Calculated properties

According to r2SCAN+rVV10, a single Mo atom adsorbed on a suspended 2H-WSe₂ monolayer has a most stable charge with Fermi level in mid gap of 0.00 e. According to HSE06, vanadium on Mo's site beside O on S's site in free-standing monolayer 2H-MoS2 has a most stable charge with Fermi level in mid gap of -1 e, a highest stable charge of 0.00 e and a lowest stable charge of -1 e. At the HSE06 level, substitutional defect P_S in an unsupported 2H-WS₂ sheet one monolayer thick shows a most stable charge with Fermi level in mid gap of -1 e, a highest stable charge of 0.00 e and a lowest stable charge of -1 e.